Calculated properties

We ran r2SCAN on r2SCAN+rVV10 geometries on a surface C atom (bonded to 3 H and Si; level with the surface's top heavy atom; one of 4 alike) of TMS-functionalized α-cristobalite SiO2(101) with 2.4 O-TMS and 2.4 OH per nm² (remark: one of several forms of this termination) and found that its ground-state Bader charge of C is -0.75 e, its Bader charge of C with the core hole (hole charge included) is -1.42 e and its spread of the C 1s initial-state shifts across like atoms (highest minus lowest) is 0.10 eV.